DFT results

[RPBE] boron monoarsenide (space group F4̄3m, no. 216), compressive loading in the [110] direction, uniaxial stress state (remark: not checked against measurements): ideal compressive strength (first maximum of the true stress) = 71.6 GPa, nominal compressive strain at the stress maximum = 18 %